{"formula": "Nb7C2", "sg": "R-3m, no. 166", "xc": "r2SCAN meta-GGA", "density [g/cm³]": 8.00, "energy above competing phases [meV/atom]": 165, "cohesive energy [eV/atom]": 6.92, "states at Fermi level [per eV per atom]": 0.70}
{"formula": "LaMnHfO5", "sg": "P21, no. 4", "xc": "r2SCAN+U", "density [g/cm³]": 7.08, "energy above competing phases [meV/atom]": 63}